DFT results

DFT (r2SCAN) gives the (110) facet of Co2Pt2Ni7 (C2/m) (9.7 Å thick film) a total magnetic moment per atom of 0.9 μ_B/atom.

vdW-DF predicts that the (11-20) facet of Na2TaVSe4 (P-6m2) (8.6 Å thick film) has a total magnetic moment per atom of 0.2 μ_B/atom.

hybrid DFT (HSE06) gives AgMnSe2 (P-3m1) a total magnetic moment per atom of 1.0 μ_B/atom.

DFT (r2SCAN) predicts that the (11-20) facet of RbRuF6 (rubidium hexafluororuthenate(V)) (R-3m) (11.7 Å thick film) has a total magnetic moment per atom of 0.4 μ_B/atom.

DFT (PBEsol) predicts that Cr2Pd3Pt5 (Pm) (remark: not the ground state) has a total magnetic moment per atom of 0.4 μ_B/atom.

DFT (r2SCAN) gives MnCo5 (P4/mmm) (remark: doubtful) a total magnetic moment per atom of 2.0 μ_B/atom.

DFT (r2SCAN) gives CrCo5Al4 (P4/mmm) a total magnetic moment per atom of 0.4 μ_B/atom.

DFT (r2SCAN) gives GdCuCd (P-62m) a total magnetic moment per atom of 2.6 μ_B/atom.

LDA+U predicts that the (100) facet of UCuPO (P4/nmm) (5.6 Å thick film) has a total magnetic moment per atom of 0.5 μ_B/atom.

DFT (r2SCAN) gives the (110) facet of Ti2CrCo (P4/mmm) (6.3 Å thick film) (remark: doubtful) a total magnetic moment per atom of 0.6 μ_B/atom.

DFT (PBEsol) gives the (10-10) facet of La2Fe3 (P-3m1) (7.0 Å thick film) a total magnetic moment per atom of 0.7 μ_B/atom.

hybrid DFT (HSE06) predicts that the (100) surface of CsK2OsO4 (I-4m2) (9.6 Å film) has a total magnetic moment per atom of 0.1 μ_B/atom.